DFT results

When Au3Cr5 [P4/mmm] is calculated with r²SCAN (remark: doubtful: it relaxed to a cell whose proportions differ from the given one's by over 8%), the magnetic moment is 0.56 μB/atom.
When Ba2MnO6S [P4/mmm] is calculated with HSE (remark: not the ground state), the magnetic moment is 0.39 μB/atom.
We ran HSE on GeMnSe4 [C2/m] (AFM, alternating (010) planes) and found that its magnetic moment is 0.00 μB/atom.
We ran HSE on Fe2O5Sr3 [Cmmm] and found that its magnetic moment is 0.80 μB/atom.
We ran GGA-PBEsol on Cu4Mn5Ni [P3m1] (remark: not the ground state; doubtful: the run may have ended in a false, metastable or unconverged electronic or spin state) and found that its magnetic moment is 0.33 μB/atom.
When Co8MoTi2W [P3m1] is calculated with GGA-PBEsol, the magnetic moment is 0.40 μB/atom.
We ran SCAN+rVV10 on Fe2NpSi2 [I4/mmm] ((001)-plane biaxial strain: +4.5%) (remark: doubtful) and found that its magnetic moment is 0.06 μB/atom.
We ran GGA-PBEsol on Cr2Fe5Pd3 [P2/m] (+3.38% shear strain between [001] and [010]) (remark: doubtful) and found that its magnetic moment is 0.87 μB/atom.